DFT results

compound  space group  case  theory  calculated smallest direct gap [eV]  energy relative to the unstrained cell [meV/atom]  uniaxial stress, positive in tension [GPa]
LaBiO$_{4}$  C2/c  ε = +1% along [010], all other strain components zero  hybrid DFT (HSE06)  2.650  0.467  1.527